crystal & symmetry & system & functional & remark & result \\
\hline
alpha-quartz SiO2 & P3221 & N on O's site next to Zr on Si's site, charge +2, C1 symmetry, local vibrational mode: the only one, mainly a stretch of O-N & HSE06 at r2SCAN's lattice & its lab check passed, but had no case like this; may lie within the host's longitudinal optical band & harmonic wavenumber 1386 cm-1 \\
Si(100)-(2×1):H with one H bonded to each Si of every dimer & - & band of the Si-H stretch of SiH bonded to three Si (one mode per cell) at the reacting site before the step Si-H* + Hf(NEtMe)4 → Si-NEtMe* + HfH(NEtMe)3, 1.2 nm² cell & r2SCAN+rVV10 & - & harmonic wavenumber 2156 cm-1; anharmonic wavenumber (Morse estimate) 2075 cm-1; harmonic wavenumber with D in place of H 1551 cm-1 \\